First-principles data

LDA predicts that Ca4Nb2O9 (space group No. 176) (remark: doubtful: it includes the strain energy of another functional's geometry) has an energy of formation of -3.33 eV per atom.